Al substituting for Zn in Ba4AgZn [P4/mmm] (1 in 4) was studied in vdW-DF2 (remark: doubtful: it includes the strain energy of another functional's geometry), where its substitutional energy equals 0.20 eV.
Within r²SCAN, Re substituting for Al in Nb2AlC MAX phase [P63/mmc] (1 in 8) (remark: doubtful) is found to have a substitutional energy of 2.05 eV.
The Bi_Ti defect in Ti2MgO5 [C2/c] (sublattice concentration 1/12) was studied in HSE06, where its substitutional energy equals 8.38 eV.
The Bi_Cr defect in cubic Laves phase Cr2Nb (sublattice concentration 1/16) was studied in HSE06, where its substitutional energy equals 0.33 eV.
Within PBEsol, the Re_Co defect in B2 GaCo [Pm-3m] (sublattice concentration 1/16) is found to have a substitutional energy of 1.40 eV.
Within LDA, Zn substituting for Ni in MnNi2Al4 [R-3m] (1 in 8) (remark: doubtful: it includes the strain energy of another functional's geometry) is found to have a substitutional energy of 1.08 eV.
Si substituting for S (site 3 of 3) in Cu3SbS4 [Pmn21] (1 in 16) was studied in HSE06 (remark: doubtful: it includes the strain energy of another functional's geometry), where its substitutional energy equals 2.76 eV.
Sb substituting for Co (6-fold site) in Hf4Co7Ge6 [Im-3m] (1 in 14) was studied in PBEsol, where its substitutional energy equals 4.90 eV.
Within optB88-vdW, the Ag_Rh defect in RhRuHf2 [Fm-3m] (sublattice concentration 1/8) (remark: doubtful: it includes the strain energy of another functional's geometry) is found to have a substitutional energy of 2.10 eV.
Within PBEsol, the P_Se defect in Zn5CdSeTe5 [P3m1] (sublattice concentration 1/4) is found to have a substitutional energy of 1.69 eV.
The Mn_Co defect (next to 3 Ga and 6 Zr) in Ga4Co2Zr3 [P-6] (sublattice concentration 1/6) was studied in r²SCAN, where its substitutional energy equals 1.03 eV.
Within HSE06, Ta substituting for Al (site 2 of 2) in D022 VAl3 [I4/mmm] (1 in 27) is found to have a substitutional energy of 1.61 eV.